α-quartz SiO₂(0001) surface with 9.7 F atoms/nm², etch step (*O)2SiF2 + CH3F(g) → (*O)SiF3 + *OCH3 (CH3F breaking the Si-O back bond), computational cell spanning 1.44 nm² in the surface plane / r2SCAN+rVV10 / length of the new Si-F bond in the product: 1.57 Å / length of the new O-C bond in the product: 1.45 Å
F-terminated Si(110) (one F per surface Si atom), etch step (*Si)(*SiF)SiF2 + HF(g) → (*SiF)SiF3 + *SiH (HF breaking the Si-Si back bond; once the site has reacted with 1 F2), computational cell spanning 1.25 nm² in the surface plane / r2SCAN+rVV10 / length of the new Si-F bond in the product: 1.58 Å / length of the new Si-H bond in the product: 1.48 Å
Si₂N₂O (amorphous, surface groups per nm²: 1.7 NH₂, 3.4 OH, 3.4 NH), etch step (*NH)(*O)SiF2 + HF(g) + H2O(g) → (*O)SiF3···*NH2 + H2O(g) (HF adding across the Si-N back bond, with H2O as the proton's relay; once the site has reacted with 1 HF), 1.18 nm² cell, at the silicon atom that initially has bonds of 1.58 and 1.60 Å to fluorine, 1.62 Å to oxygen and 1.68 Å to nitrogen / r2SCAN+rVV10 (remark: its edge-sharing tetrahedra may be unusually reactive; one patch of a glass that a learned potential made; one site of one small amorphous model; other bonds change too; the surface is metastable, as it has a lower form) / length of the new Si-F bond in the product: 1.67 Å / length of the new N-H bond in the product: 1.02 Å